First-principles data

crystal & space group & theory & result \\
\hline
BaCaIrGa & R3m & r2SCAN+rVV10 & mean atomic volume 32 Å3/atom \\
Sr3Fe2IrO9 & C2/m & r2SCAN+U & me* 1.20 mₑ \\